{"formula": "amorphous InGaZnO4 of low density (4.75 g/cm³)", "case": "H atom (neighbours Zn at 1.71 Å (which has 3 O), Zn at 1.86 Å (3 O); nearest O at 2.61 and 2.64 Å) at an O vacancy holding two H (charge 0; as two H on metals; the missing O was bonded to 1 In and 3 Zn; nearest metals Zn at 1.9 Å, In at 2.0 Å, Zn at 2.1 Å, Zn at 2.9 Å and Zn at 3.1 Å)", "xc": "HSE06 on r²SCAN geometries", "remark": "such values missed their lab check, which had only other elements; a learned potential made the glass", "nuclear quadrupole coupling constant C_Q of ²H [MHz]": 0.031, "quadrupolar asymmetry parameter ηQ": 0.89}